DFT results

alpha-vanadium pentoxide (space group Pmmn) / DD-r2SCANH / calculated E$_{gap}$: 3.73 eV [experimental value: band gap = 2.17 eV (n-type, bulk oxide)]
Cl$_5$CuLi$_4$ (space group P2/m) / PBEsol / calculated E$_{gap}$: 2.56 eV
BIN (space group Cmc2$_1$) / HSE06 / calculated E$_{gap}$: 1.35 eV
calcium nitride fluoride (space group Fd-3m) / an optimally tuned hybrid / calculated E$_{gap}$: 3.57 eV
BiSeBr (space group Pnma) / HSE06 / calculated E$_{gap}$: 2.25 eV [experimental value: optical gap = 1.54 eV (light polarised E perpendicular to c)]
B$_2$MnO$_4$ (space group I-4) / r2SCAN / calculated E$_{gap}$: 3.54 eV
AsCdHgI (space group Pmma) / HSE06 / calculated E$_{gap}$: 1.93 eV
BMnO$_3$ (space group C2/c) / HSE06 / calculated E$_{gap}$: 2.70 eV
CaK$_2$S$_5$Y$_2$ (space group R3m) / HSE06 / calculated E$_{gap}$: 2.38 eV
AgHg$_2$I$_5$Xe$_2$ (space group Cm) / r2SCAN+D4 / calculated E$_{gap}$: 1.57 eV
BeP2O6 (space group Fdd2) / HSE06 / calculated E$_{gap}$: 7.92 eV
Li$_4$MoO$_5$ (space group I4) / r2SCANh / calculated E$_{gap}$: 4.24 eV
EuLu$_2$O$_4$ (space group Pnma) / r2SCAN / calculated E$_{gap}$: 0.33 eV
NaPrMn2O6 (space group Cmmm) / r2SCAN (remark: 4f levels left out) / calculated E$_{gap}$: 0.98 eV
BaP$_2$Se$_4$Si$_3$ (space group C2) / an optimally tuned hybrid with spin-orbit coupling / calculated E$_{gap}$: 2.96 eV
scheelite-type silver perrhenate / r2SCANh / calculated E$_{gap}$: 3.40 eV